DFT results

* amorphous InGaZnO4 of low density (5.53 g/cm³), O atom (bonded to 1 In and 3 Zn; 2.37 Å from the defect) at an O vacancy holding one H (charge -1; as H on metal; the missing O was bonded to 1 In, 1 Ga and 2 Zn; nearest metals Zn at 1.9 Å, Ga at 1.9 Å, In at 2.3 Å, Zn at 2.4 Å and Ga at 3.5 Å): HSE06 on r2SCAN geometries (remark: such values missed their lab check; a learned potential made the glass; it may ionize in a larger cell; metals trap two of the electrons, and in HSE06 such forms are almost never as stable as charge +1; the sign means little, as η is near 1) ¹⁷O C_Q 0.89 MHz